First-principles data

Task: estimate the ωB97M(2) with measured sublimation enthalpies and rev-vdW-DF2's formation energy of the solid result for Ti(CH3CH(CH3)O)4(g) + 4SiH3Cl(g) = TiSi2(s) + 4CH3C(CH3)O(g) + 2SiCl2(g) + 8H2(g) (remark: the same calculation in ωB97M-V missed its lab check).
Answer: ΔH(298 K) of reaction 7.29 eV

Q: What does ωB97M-V with measured sublimation enthalpies and rev-vdW-DF2's formation energy of the solid give for the reaction MoH2Cp2(g) + 4 SiHCl3(g) → MoSi2(s) + 2 SiCl4(g) + 5 C2H2(g) + H2(g) + 4 HCl(g) (remark: this method missed its lab check)?
A: The ΔH(298 K) of reaction is 10.77 eV.

Task: estimate the ωB97M-V with measured sublimation enthalpies result for the WOCl4 + H2O reaction WOCl4(g) + 2 H2O(g) → W(s) + 3/2 O2(g) + 4 HCl(g) (remark: this method missed its lab check).
Answer: ΔH(298 K) of reaction 7.53 eV

Task: estimate the ωB97M-V with measured sublimation enthalpies and rev-vdW-DF2's formation energy of the solid result for the reaction Ru(CO)5(g) + Al(CH3)3(g) → RuAl(s) + 3/2 C2H6(g) + 5 CO(g) (remark: this method missed its lab check).
Answer: ΔH(298 K) of reaction -0.46 eV

Q: What does ωB97M-V with measured sublimation enthalpies give for the reaction Ru(acac)2(CO)2(g) → Ru(s) + 6 CH2CO(g) + H2(g) (acac: acetylacetonate) (remark: this method missed its lab check)?
A: The ΔH(298 K) of reaction is 7.70 eV.

Q: What does ωB97M(2) with measured sublimation enthalpies and rev-vdW-DF2's formation energy of the solid give for the reaction 3 Al(C2H5)3(g) + 2 NiCp(NO)(g) → Ni2Al3(s) + 2 CH2CHCHCH2(g) + 6 C2H4(g) + 3 C2H6(g) + 2 CO(g) + 1/2 H2(g) + N2(g) (remark: the same calculation in ωB97M-V missed its lab check)?
A: The ΔH(298 K) of reaction is -2.11 eV.

Task: estimate the CCSD(T) with measured sublimation enthalpies and rev-vdW-DF2's formation energy of the solid result for the reaction Sc(Me-amd)Cp2(g) + 15/8 SiH2Cl2(g) → ScSi(s) + 5/2 CpH(g) + 7/8 SiHCl3(g) + 3/2 HCN(g) + 17/8 H2(g) + 1/4 N2(g) + 9/8 HCl(g) (Me-amd: N,N'-dimethylacetamidinate).
Answer: ΔH(298 K) of reaction 6.00 eV

Task: estimate the CCSD(T) with measured sublimation enthalpies result for the reaction 1/3 AlH3(N(CH3)3)(g) + 1/3 [CuI]3(g) → Cu(s) + 1/3 AlI3(g) + 1/3 N(CH3)3(g) + 1/2 H2(g).
Answer: ΔH(298 K) of reaction -0.42 eV

Task: estimate the ωB97M-V with measured sublimation enthalpies result for the reaction Mo(CH2CHCH2)Cp(CO)2(g) + 16/3 O3(g) → Mo(s) + 8 CO2(g) + 2 CO(g) + 5 H2(g) (remark: this method missed its lab check).
Answer: ΔH(298 K) of reaction -43.09 eV

Task: estimate the ωB97M-V with measured sublimation enthalpies and rev-vdW-DF2's formation energy of the solid result for the reaction Co(tmeda)Cl2(g) + 3 SiH2I2(g) → CoSi2(s) + tmeda(g) + SiCl2(g) + 3 H2(g) + 3 I2(g) (tmeda: tetramethylethylenediamine) (remark: this method missed its lab check).
Answer: ΔH(298 K) of reaction 3.86 eV

Task: estimate the ωB97M(2) with measured sublimation enthalpies result for the reaction Pt(acac)2(g) + 6 HCOOH(g) → Pt(s) + 16 CO(g) + 13 H2(g) (acac: acetylacetonate) (remark: the same calculation in ωB97M-V missed its lab check).
Answer: ΔH(298 K) of reaction 11.92 eV

Task: estimate the CCSD(T) with measured sublimation enthalpies and rev-vdW-DF2's formation energy of the solid result for the reaction NiCp(NO)(g) + 2 AlI3(g) + 4 H2(g) → NiAl(s) + AlCp(g) + 1/2 N2(g) + H2O(g) + 6 HI(g).
Answer: ΔH(298 K) of reaction 2.45 eV